Relaxed structures from a DFT study of C on Hf's site near the interface of amorphous HfO2 on amorphous InGaZn4O7

They can include metastable forms and reference structures, such as a clean host or a free molecule. Learned potentials proposed many of the starting structures, and made any amorphous part.

A periodic cell (CGa11Hf39In11O157Zn44), relaxed in HSE06:
263
Lattice="11 0 0 0 11 0 0 0 26.5684" pbc="T T T"
O 4.395 8.591 0.121
O 10.946 7.099 0.55
O 2.943 6.458 0.654
In 1.488 2.502 0.83
O 6.774 8.947 0.914
O 9.716 9.485 0.879
Zn 7.349 7.082 1.118
Zn 0.16 10.777 1.053
O 6.171 5.528 1.315
Zn 5.913 1.771 1.42
O 1.294 4.455 1.447
Zn 2.868 8.354 1.436
O 1.875 9.956 1.45
O 5.175 10.959 1.506
In 7.987 10.482 1.583
O 10.873 1.575 2.005
Zn 4.426 6.009 1.97
Zn 3.33 0.055 2.144
Zn 10.158 7.901 2.184
O 7.827 1.411 2.286
O 2.64 1.859 2.45
Zn 5.545 9.134 2.514
O 5.397 3.216 2.565
O 8.892 4.098 2.694
Zn 6.915 4.348 2.709
Ga 9.31 2.34 2.768
O 8.43 7.221 2.787
O 4.237 7.794 2.865
Zn 1.485 5.155 3.192
O 3.464 5.409 3.611
O 0.124 6.478 3.642
O 7.057 9.938 3.573
Zn 0.998 1.832 3.695
In 3.751 3.197 3.731
O 10.272 9.154 3.906
O 4.001 10.564 3.989
In 9.035 5.692 4.127
Zn 5.794 0.225 4.386
O 1.741 3.516 4.414
O 9.976 1.854 4.499
Zn 8.235 8.7 4.494
O 7.084 4.86 4.628
Ga 3.638 7.041 4.59
O 2.2 8.334 4.583
Ga 0.411 7.926 4.747
Zn 10.162 10.919 4.747
O 5.04 2.071 5.029
O 1.286 0.28 5.055
Ga 2.758 10.02 5.157
Zn 6.391 3.347 5.52
O 8.264 7.168 5.676
O 5.061 7.372 5.698
O 10.041 4.944 5.847
Zn 1.048 4.685 5.89
Zn 9.584 3.043 6.098
Zn 6.521 6.124 6.092
O 8.888 10.342 6.093
O 2.391 6.072 6.276
O 6.033 10.843 6.367
O 0.068 7.877 6.536
Ga 1.202 1.349 6.601
O 7.789 2.398 6.731
Zn 5.391 8.974 6.744
Zn 4.712 1.306 6.773
Ga 7.712 0.482 6.936
O 0.503 3.002 6.892
O 5.354 4.497 6.914
O 3.346 9.474 6.852
O 2.873 1.093 7.303
In 9.451 6.555 7.325
Zn 10.261 9.536 7.36
Zn 3.707 5.299 7.503
Zn 1.997 7.649 7.51
O 0.02 0.36 7.606
O 7.611 5.52 8.016
O 6.362 8.346 8.368
Ga 2.685 10.457 8.411
O 5.228 2.023 8.521
In 6.565 3.663 8.462
O 1.38 9.143 8.648
O 7.685 0.276 8.745
Zn 0.62 3.869 8.694
O 10.627 5.524 8.723
O 9.412 8.373 8.732
O 2.594 4.149 8.922
O 3.487 6.906 8.89
Zn 3.313 2.353 9.223
Ga 0.202 0.927 9.356
Zn 4.643 8.393 9.445
In 6.749 6.477 9.636
O 4.155 10.265 9.592
Zn 5.692 0.541 9.684
O 2.014 0.797 9.68
O 10.614 2.583 9.749
In 7.768 9.38 9.776
O 5.35 4.912 10.079
In 0.006 8.925 10.256
O 10.09 10.853 10.293
Zn 8.283 1.379 10.407
O 7.34 3.127 10.442
In 3.298 5.484 10.456
Ga 10.292 5.878 10.47
O 8.443 6.113 10.904
O 6.064 8.031 10.857
O 0.586 7.057 10.956
O 6.931 0.008 11.097
O 4.047 2.087 11.059
Zn 5.53 3.342 11.399
In 3.087 0.086 11.533
O 8.967 8.882 11.481
Zn 8.461 4.249 11.638
O 1.595 9.634 11.643
Zn 10.885 2.584 11.714
O 10.466 4.508 11.718
Zn 2.084 7.876 12.042
O 3.761 6.856 12.127
O 2.362 4.583 12.176
Zn 9.524 10.649 12.175
O 9.154 1.654 12.27
O 1.262 1.442 12.408
Zn 8.271 7.417 12.521
Ga 5.148 8.043 12.516
Zn 2.741 2.684 12.589
O 4.611 9.817 12.565
Zn 6.313 10.836 12.907
Zn 0.668 5.315 13.148
O 5.088 4.006 13.252
O 6.47 7.087 13.42
O 3.826 1.081 13.512
O 8.169 4.163 13.574
Zn 3.571 5.303 13.582
O 1.402 7.228 13.72
O 6.618 1.642 13.82
Ga 8.346 2.331 13.821
Zn 0.943 0.322 13.948
O 9.45 6.86 13.95
O 10.272 10.137 13.866
Zn 6.48 5.119 14.055
Zn 10.767 8.238 14.226
O 7.174 9.654 14.273
Zn 4.022 10.372 14.607
Hf 4.932 2.259 14.733
O 2.793 3.113 14.7
O 10.982 4.524 14.713
O 4.471 8.359 14.768
O 2.072 10.033 15.008
O 9.269 1.524 15.171
Hf 9.372 5.335 15.313
Hf 2.545 7.792 15.326
O 1.132 1.785 15.439
O 3.118 5.87 15.405
Hf 6.554 7.966 15.444
Hf 8.772 10.422 15.357
C 1.94 2.719 15.589
O 7.222 6.016 15.663
O 5.177 3.842 16.032
O 4.844 0.724 16.062
O 0.645 7.987 16.125
O 8.474 8.483 16.138
O 8.238 3.86 16.243
O 10.37 10.132 16.531
O 7.606 0.459 16.644
O 2.025 3.323 16.74
O 5.894 9.039 17.043
Hf 1.365 10.173 17.001
O 5.209 6.416 17.079
Hf 8.8 2.149 17.169
Hf 3.567 4.872 17.163
O 9.807 6.114 17.191
O 2.885 8.75 17.186
Hf 6.66 4.739 17.38
Hf 10.056 8.093 17.402
Hf 5.885 0.054 17.709
O 1.905 0.786 17.929
O 10.299 3.569 18.058
Hf 4.478 7.926 18.197
O 10.112 1.065 18.334
O 7.279 2.82 18.299
O 2.99 6.3 18.448
Hf 0.859 2.338 18.545
O 4.938 4.242 18.527
O 0.337 9.352 18.638
O 7.675 5.841 18.783
O 8.775 8.657 18.932
O 4.685 9.886 18.952
O 7.428 0.201 19.108
O 5.093 1.474 19.213
O 2.303 3.817 19.158
Hf 9.572 5.152 19.211
O 0.324 6.845 19.435
Hf 9.318 10.612 19.604
O 5.616 7.444 19.848
Hf 4.169 3.211 20.079
Hf 1.826 5.645 20.163
Hf 7.189 1.979 20.308
Hf 7.657 7.682 20.304
O 8.65 3.629 20.355
Hf 1.037 8.722 20.414
O 0.606 1.972 20.504
O 2.369 10.3 20.541
Hf 4.343 10.957 20.566
O 10.934 4.643 20.749
O 2.7 7.549 20.779
O 8.957 1.119 20.865
O 8.982 6.399 20.951
O 5.877 3.388 21.107
O 10.855 10.312 21.055
O 3.305 1.646 21.154
O 3.537 4.914 21.227
O 8.344 9.504 21.3
O 6.13 0.524 21.456
Hf 9.982 2.738 21.579
Hf 4.69 7.379 21.702
Hf 1.565 0.692 21.846
O 4.703 9.437 21.901
O 10.946 7.954 22.091
O 6.707 7.979 22.168
O 1.385 5.875 22.355
Hf 10.2 5.885 22.506
O 5.755 5.869 22.631
O 7.859 2.542 22.661
Hf 6.59 10.036 22.722
O 10.828 1.123 22.946
O 1.696 3.175 22.934
Hf 9.888 9.847 22.87
Hf 6.525 4.051 22.97
O 1.605 9.696 23
O 10.285 3.925 23.208
Hf 2.914 4.595 23.169
O 8.275 5.478 23.45
O 3.59 7.267 23.393
Hf 1.561 7.676 23.45
O 4.612 3.45 23.626
O 8.281 10.874 23.561
O 2.383 0.94 23.77
O 8.843 8.252 23.793
Hf 7.11 7.069 24.108
O 5.734 0.576 24.236
Hf 0.516 2.435 24.495
O 10.965 6.71 24.482
O 6.072 8.883 24.501
Hf 7.745 1.486 24.661
O 10.776 9.67 24.758
Hf 4.066 1.844 24.854
Zn 9.127 4.117 24.903
O 2.455 5.651 24.859
O 7.171 3.556 24.962
Hf 1.842 10.404 25.003
O 9.531 2.078 25.113
O 5.601 6.097 25.25
O 2.145 8.385 25.269
Hf 3.906 7.128 25.482
O 2.394 2.892 25.553
O 10.984 4.087 25.728
Hf 9.853 8.088 25.654
O 3.669 10.999 25.758
O 8.192 6.991 25.913
O 0.826 0.872 26.04
Hf 5.566 10.155 26.074
O 7.293 0.362 26.313
Zn 5.905 4.38 26.269
O 5.11 2.577 26.366
Hf 1.082 5.629 26.394

A periodic cell (CGa11Hf39In11O157Zn44), relaxed in HSE06:
263
Lattice="11 0 0 0 11 0 0 0 26.5684" pbc="T T T"
O 4.401 8.63 0.106
O 10.967 7.113 0.543
O 2.97 6.486 0.616
In 1.474 2.513 0.849
O 6.8 8.976 0.866
O 9.73 9.496 0.858
Zn 0.184 10.784 1.038
Zn 7.352 7.101 1.094
O 6.179 5.547 1.301
Zn 5.895 1.795 1.408
Zn 2.861 8.383 1.374
O 1.336 4.483 1.461
O 1.86 9.961 1.542
In 8.004 10.515 1.545
O 5.15 10.981 1.505
Zn 4.414 5.997 1.926
O 10.871 1.584 1.999
Zn 3.32 0.06 2.205
Zn 10.187 7.908 2.186
O 7.816 1.429 2.28
Zn 5.57 9.164 2.44
O 2.621 1.866 2.481
O 5.364 3.255 2.539
O 8.887 4.106 2.685
Zn 6.905 4.359 2.698
Ga 9.307 2.349 2.755
O 8.441 7.226 2.771
O 4.273 7.824 2.793
Zn 1.484 5.172 3.221
O 7.074 9.941 3.539
O 3.465 5.458 3.617
Zn 0.989 1.842 3.727
In 3.741 3.216 3.737
O 0.112 6.483 3.667
O 10.277 9.141 3.922
O 3.988 10.549 4.039
In 9.035 5.68 4.125
Zn 5.798 0.192 4.38
O 1.739 3.536 4.435
Zn 8.218 8.64 4.403
O 9.98 1.855 4.48
Ga 3.722 7.133 4.476
O 7.072 4.865 4.617
O 2.215 8.308 4.606
Zn 10.148 10.915 4.728
Ga 0.418 7.918 4.786
O 5.036 2.066 5.006
O 1.279 0.274 5.097
Ga 2.739 10.003 5.204
Zn 6.365 3.357 5.518
O 8.267 7.167 5.663
O 5.062 7.404 5.675
Zn 1.021 4.638 5.946
O 10.02 4.92 5.859
Zn 9.571 3.017 6.091
Zn 6.51 6.134 6.085
O 8.904 10.425 6.123
O 6.026 10.81 6.355
O 2.268 5.997 6.476
O 0.056 7.913 6.576
Ga 1.209 1.293 6.669
Zn 4.687 1.265 6.734
O 7.782 2.405 6.722
Zn 5.345 8.971 6.794
O 0.462 2.93 6.927
O 5.362 4.542 6.908
O 3.297 9.466 6.908
Ga 7.669 0.5 6.956
In 9.449 6.532 7.317
O 2.882 1.083 7.39
Zn 10.169 9.542 7.358
Zn 3.702 5.275 7.544
Zn 1.941 7.578 7.632
O 0.162 0.222 7.735
O 7.63 5.52 8.028
O 5.316 2.008 8.401
In 6.594 3.652 8.431
O 6.327 8.286 8.389
Ga 2.696 10.415 8.509
Zn 0.648 3.823 8.723
O 10.663 5.509 8.725
O 9.387 8.351 8.738
O 7.697 0.247 8.76
O 1.491 9.024 8.899
O 2.608 4.061 9.013
O 3.513 6.833 8.967
Zn 3.43 2.302 9.212
Ga 0.269 0.882 9.46
Zn 4.614 8.35 9.516
In 6.7 6.437 9.646
O 4.212 10.223 9.611
Zn 5.707 0.598 9.78
O 2.076 0.801 9.803
O 10.62 2.538 9.779
In 7.701 9.324 9.779
O 5.35 4.856 10.09
Zn 8.348 1.397 10.326
In 10.906 8.877 10.289
O 7.4 3.126 10.395
Ga 10.244 5.851 10.442
O 10.14 10.82 10.383
In 3.311 5.404 10.517
O 4.455 1.806 10.882
O 8.415 6.063 10.893
O 6.091 8.015 10.909
O 0.537 7.031 11.066
O 7.108 10.933 11.153
Zn 5.595 3.275 11.418
O 8.965 8.772 11.462
In 3.224 0.242 11.609
Zn 10.862 2.599 11.746
Zn 8.442 4.219 11.666
O 10.459 4.528 11.755
O 1.644 9.818 11.87
Zn 2.159 8.017 11.996
O 3.77 6.933 12.088
O 9.122 1.674 12.228
Zn 9.229 10.618 12.152
O 2.289 4.586 12.291
Zn 8.268 7.32 12.522
Ga 5.184 8.085 12.594
O 4.667 9.892 12.594
O 1.141 1.58 12.689
Zn 0.647 5.688 12.866
Zn 6.359 10.855 12.933
O 5.145 4.038 13.154
O 3.704 1.206 13.547
Zn 2.303 2.798 13.503
Zn 3.665 5.304 13.479
O 6.503 7.064 13.483
Zn 0.937 10.829 13.491
O 8.222 4.157 13.624
O 6.552 1.678 13.689
O 1.403 7.367 13.668
Ga 8.283 2.299 13.765
O 9.655 6.639 13.809
O 10.145 10.02 13.786
Zn 6.478 5.047 14.15
Zn 10.707 8.203 14.292
O 7.159 9.654 14.332
Zn 4.06 10.468 14.629
O 4.521 8.452 14.729
Hf 4.901 2.331 14.751
O 2.07 10.08 14.982
O 9.155 1.443 15.095
O 3.17 3.366 15.138
O 0.174 4.444 15.096
O 3.253 6.047 15.208
Hf 2.571 7.911 15.272
Hf 9.26 5.419 15.392
Hf 8.778 10.386 15.372
Hf 6.539 7.954 15.518
O 7.353 6.043 15.709
O 5.515 4.007 15.848
O 4.926 0.745 16.042
C 0.635 3.73 16.067
O 0.668 7.929 16.101
O 8.568 8.39 16.086
O 0.174 2.572 16.294
O 8.336 3.86 16.269
O 10.429 10.105 16.49
O 7.686 0.409 16.74
Hf 3.63 4.827 16.751
O 1.502 4.178 16.89
O 5.255 6.486 16.972
Hf 1.395 10.238 16.992
Hf 8.896 2.123 17.133
O 2.909 8.795 17.137
O 5.932 9.039 17.093
O 9.822 6.093 17.203
Hf 6.702 4.69 17.449
Hf 10.149 8.08 17.445
Hf 5.907 0.039 17.724
O 1.925 0.937 17.742
Hf 4.421 7.869 18.206
O 10.129 1.014 18.334
O 7.343 2.824 18.308
O 10.152 3.566 18.349
O 4.867 4.147 18.308
O 3.008 6.185 18.262
Hf 0.828 2.407 18.52
O 0.43 9.37 18.616
O 7.653 5.894 18.802
O 8.817 8.693 18.915
O 4.644 9.888 18.929
O 7.38 0.186 19.179
O 5.095 1.486 19.19
O 2.247 3.734 19.29
Hf 9.525 5.2 19.311
O 0.308 6.882 19.378
Hf 9.293 10.649 19.615
O 5.633 7.455 19.814
Hf 4.15 3.223 19.994
Hf 1.89 5.679 20
Hf 7.164 2.007 20.331
Hf 7.652 7.748 20.289
Hf 1.065 8.753 20.407
O 0.565 1.981 20.497
O 8.547 3.746 20.519
O 2.799 7.601 20.509
O 2.35 10.354 20.486
Hf 4.333 10.976 20.538
O 8.95 1.186 20.846
O 10.909 4.703 20.802
O 8.976 6.495 20.978
O 10.843 10.333 21.042
O 3.298 1.678 21.117
O 5.837 3.432 21.068
O 3.575 5.022 21.126
O 8.33 9.545 21.301
O 6.093 0.565 21.47
Hf 9.979 2.785 21.572
Hf 4.688 7.403 21.655
Hf 1.552 0.731 21.805
O 4.686 9.461 21.872
O 6.689 8.014 22.148
O 10.941 8.001 22.093
O 1.424 5.995 22.283
Hf 10.225 5.908 22.486
O 5.729 5.904 22.624
O 7.793 2.51 22.679
Hf 6.551 10.078 22.731
O 10.834 1.171 22.936
Hf 6.535 4.083 22.932
Hf 9.86 9.866 22.852
O 1.734 3.303 22.968
O 1.665 9.723 22.95
Hf 2.961 4.724 23.091
O 10.287 3.946 23.228
O 3.553 7.3 23.33
O 8.263 5.503 23.416
Hf 1.518 7.724 23.483
O 4.619 3.509 23.612
O 8.264 10.889 23.568
O 2.362 1.018 23.738
O 8.825 8.282 23.798
Hf 7.108 7.087 24.081
O 5.719 0.588 24.231
Hf 0.535 2.488 24.479
O 10.954 6.713 24.483
O 6.026 8.894 24.487
Hf 7.744 1.529 24.647
O 10.815 9.635 24.701
Hf 4.05 1.913 24.833
O 2.458 5.701 24.829
O 7.181 3.604 24.945
Zn 9.131 4.15 24.911
Hf 1.851 10.459 24.949
O 9.534 2.105 25.099
O 5.601 6.132 25.236
O 2.17 8.446 25.272
Hf 3.922 7.184 25.436
O 2.391 2.905 25.596
O 3.655 0.044 25.729
Hf 9.849 8.096 25.651
O 10.987 4.106 25.752
O 8.201 6.984 25.895
O 0.821 0.874 26.022
Hf 5.553 10.204 26.047
Zn 5.915 4.412 26.244
O 7.272 0.406 26.309
O 5.124 2.605 26.342
Hf 1.107 5.638 26.392

A periodic cell (Ga11Hf40In11O157Zn44), relaxed in r2SCAN:
263
Lattice="11 0 0 0 11 0 0 0 26.5684" pbc="T T T"
O 4.394 8.571 0.079
O 2.928 6.425 0.622
O 10.931 7.117 0.572
In 1.489 2.52 0.834
O 6.739 8.987 0.943
O 9.705 9.514 0.886
Zn 7.324 7.132 1.136
Zn 0.149 10.794 1.079
O 6.168 5.562 1.333
Zn 5.873 1.787 1.424
O 1.212 4.472 1.438
Zn 2.863 8.353 1.4
O 1.864 9.957 1.431
O 5.138 10.973 1.533
In 7.965 10.523 1.6
O 10.86 1.58 2.023
Zn 4.408 6.018 1.966
Zn 3.302 0.05 2.168
Zn 10.157 7.923 2.203
O 7.794 1.449 2.327
O 2.619 1.863 2.473
Zn 5.512 9.152 2.544
O 5.401 3.237 2.592
O 8.899 4.131 2.687
Zn 6.923 4.366 2.711
Ga 9.298 2.366 2.783
O 8.411 7.263 2.799
O 4.201 7.805 2.853
Zn 1.444 5.164 3.188
O 3.429 5.419 3.591
O 7.032 9.96 3.6
Zn 0.977 1.845 3.729
In 3.733 3.218 3.748
O 0.107 6.511 3.656
O 10.255 9.179 3.92
O 3.976 10.585 4.022
In 9.038 5.715 4.14
Zn 5.779 0.246 4.401
O 1.709 3.534 4.436
O 9.962 1.882 4.521
Zn 8.201 8.7 4.484
O 7.09 4.88 4.633
Ga 3.595 7.041 4.608
O 2.18 8.366 4.58
Zn 10.139 10.944 4.738
Ga 0.396 7.955 4.78
O 5.02 2.064 5.047
O 1.26 0.304 5.119
Ga 2.732 10.037 5.193
Zn 6.375 3.357 5.489
O 8.277 7.199 5.689
O 5.052 7.391 5.684
Zn 1.048 4.687 5.928
O 10.052 4.965 5.877
Zn 9.565 3.07 6.122
Zn 6.526 6.148 6.107
O 8.895 10.389 6.119
O 2.391 6.105 6.235
O 6.009 10.844 6.399
O 0.09 7.934 6.587
Ga 1.167 1.349 6.682
O 7.774 2.416 6.741
Zn 4.673 1.302 6.785
Zn 5.366 8.975 6.756
O 5.361 4.508 6.869
O 3.297 9.484 6.9
Ga 7.692 0.499 6.961
O 0.457 3.003 6.952
O 2.848 1.117 7.412
Zn 3.709 5.291 7.444
In 9.47 6.569 7.356
Zn 10.208 9.574 7.392
Zn 2.004 7.685 7.538
O 0.063 0.332 7.754
O 7.63 5.534 7.986
In 6.58 3.665 8.435
O 6.352 8.34 8.36
O 5.239 2.02 8.513
Ga 2.673 10.457 8.497
O 7.712 0.271 8.776
Zn 0.642 3.861 8.774
O 2.618 4.143 8.816
O 10.669 5.541 8.771
O 3.498 6.924 8.817
O 9.39 8.395 8.758
O 1.439 9.101 8.827
Zn 3.318 2.363 9.208
Ga 0.244 0.924 9.509
Zn 4.651 8.363 9.465
Zn 5.781 0.549 9.63
In 6.759 6.459 9.642
O 4.223 10.26 9.598
In 7.699 9.343 9.834
O 2.057 0.77 9.85
O 10.744 2.594 9.952
O 5.354 4.895 9.991
In 10.923 8.922 10.31
O 7.372 3.129 10.425
In 3.305 5.515 10.38
O 10.112 10.863 10.445
Zn 8.277 1.377 10.485
Ga 10.289 5.868 10.521
O 8.431 6.097 10.923
O 6.059 8.005 10.88
O 4.045 2.126 11.047
O 6.919 0.002 11.137
O 0.533 7.109 11.075
Zn 5.575 3.368 11.383
In 3.393 0.032 11.547
O 8.924 8.82 11.523
Zn 8.393 4.253 11.719
O 10.396 4.524 11.786
O 2.239 4.644 11.929
O 1.667 9.765 11.868
Zn 10.762 2.601 11.968
O 3.762 6.889 12.101
Zn 2.087 7.908 12.113
Zn 9.306 10.594 12.268
O 9.053 1.582 12.374
Zn 2.647 2.701 12.36
Zn 8.313 7.326 12.609
Ga 5.201 7.986 12.616
O 4.754 9.793 12.603
Zn 6.375 10.89 13.024
O 5.178 4.059 13.123
Zn 0.636 5.377 13.102
O 0.996 1.758 13.203
O 3.677 1.008 13.512
Zn 3.562 5.231 13.472
O 6.541 7.019 13.488
Zn 1.035 10.814 13.463
O 8.21 4.106 13.641
O 1.438 7.148 13.77
O 10.248 9.96 13.848
O 6.527 1.649 13.913
O 9.622 6.614 13.914
Ga 8.259 2.274 13.981
O 2.909 3.443 14.146
Zn 6.466 4.995 14.215
Zn 10.765 8.11 14.313
O 7.25 9.603 14.255
O 0.053 4.169 14.603
Zn 4.087 10.319 14.614
O 4.504 8.297 14.711
Hf 4.678 2.357 14.783
O 2.075 9.958 14.918
O 9.361 1.484 15.252
Hf 1.437 2.766 15.294
Hf 9.405 5.156 15.351
O 3.216 5.82 15.416
Hf 2.641 7.698 15.377
Hf 8.787 10.382 15.353
Hf 6.613 7.863 15.53
O 7.478 5.992 15.673
O 5.432 4.05 15.847
O 4.876 0.562 15.971
O 8.206 3.719 16.229
O 0.7 8.022 16.15
O 8.535 8.425 16.159
O 3.364 2.628 16.34
O 7.557 0.423 16.577
O 10.346 10.074 16.568
O 1.24 1.248 16.817
Hf 1.317 10.193 16.814
O 1.378 3.997 16.877
Hf 3.483 4.544 17.039
O 5.494 6.629 16.982
O 5.951 9.103 17.023
O 9.9 6.064 17.133
O 2.966 8.827 17.128
Hf 8.652 2.044 17.333
Hf 6.704 4.801 17.378
Hf 10.129 8.067 17.46
Hf 5.854 0.065 17.628
O 10.056 3.55 18.018
Hf 4.536 7.933 18.15
O 3.054 6.277 18.313
O 10.155 1.096 18.364
Hf 0.764 2.626 18.417
O 4.994 4.318 18.435
O 7.304 3.038 18.474
O 0.505 9.413 18.587
O 7.781 6.007 18.805
O 7.586 0.524 19.028
O 2.538 3.718 19.019
O 8.857 8.758 18.967
O 4.76 9.872 18.962
O 5.015 1.472 19.111
Hf 9.667 5.219 19.194
O 0.293 6.896 19.354
Hf 9.376 10.734 19.639
O 5.656 7.446 19.826
Hf 1.956 5.664 19.924
Hf 4.268 3.19 19.991
O 0.311 4.365 20.169
Hf 7.712 7.666 20.246
O 0.812 1.846 20.348
Hf 1.097 8.755 20.37
Hf 7.352 2.14 20.473
O 8.83 3.751 20.495
O 2.442 10.337 20.483
Hf 4.419 10.991 20.545
O 2.747 7.554 20.701
O 9.127 1.26 20.965
O 9.097 6.444 20.982
O 10.928 10.339 21.032
O 5.919 3.522 21.093
O 3.438 1.669 21.238
O 3.456 4.894 21.189
O 8.377 9.601 21.323
O 6.237 0.533 21.371
Hf 10.364 2.864 21.464
Hf 4.712 7.427 21.666
Hf 1.664 0.709 21.831
O 4.747 9.474 21.898
O 6.765 7.997 22.134
O 10.996 8.061 22.105
O 1.238 5.891 22.309
O 5.718 5.932 22.616
O 7.581 2.478 22.725
O 1.472 3.096 22.747
Hf 6.649 10.05 22.658
Hf 10.01 6.168 22.763
Hf 9.936 9.913 22.824
O 10.867 1.082 22.922
Hf 6.392 4.087 23.046
O 10.199 4.116 23.047
Hf 2.7 4.556 23.047
O 1.725 9.725 23.013
O 3.605 7.345 23.372
Hf 1.595 7.688 23.431
O 4.472 3.501 23.612
O 8.15 5.466 23.558
O 8.29 10.806 23.649
O 8.969 8.046 23.682
O 2.359 1.007 23.823
Hf 7.056 7.116 24.113
O 5.691 0.629 24.24
Hf 0.481 2.369 24.506
O 6.124 8.945 24.487
Hf 7.68 1.494 24.627
O 0.008 6.755 24.581
O 10.77 9.69 24.735
Zn 9.09 4.083 24.828
O 2.412 5.667 24.767
Hf 4.042 1.881 24.859
O 9.511 2.084 25.03
O 7.117 3.536 25.033
Hf 1.85 10.401 25.015
O 5.598 6.083 25.241
O 2.128 8.383 25.287
O 2.325 2.959 25.51
Hf 3.885 7.095 25.454
O 10.939 4.113 25.64
Hf 9.86 8.135 25.69
O 3.651 0.021 25.79
O 8.148 7.133 25.924
O 0.805 0.88 26.055
Hf 5.542 10.176 26.072
O 7.23 0.421 26.345
Zn 5.888 4.388 26.325
Hf 1.05 5.637 26.349
O 4.996 2.632 26.425
